Simulation summary

According to DFT (LDA), Sc3CuAg2Se6 (space group P-31m) has a calculated electronic band gap of 0.4 eV. At the HSEsol level, the (010) facet of monocalcium aluminate (space group P21/m) (film 9.4 angstroms in thickness) shows a calculated electronic band gap of 5.4 eV. According to hybrid DFT (HSE06), SrLaIr2Ge4 (space group Amm2) has a calculated electronic band gap of 0.0 eV. According to HSE12, a sheet of InGaSe3 (space group P21/m) (1 layer) has a calculated electronic band gap of 2.2 eV.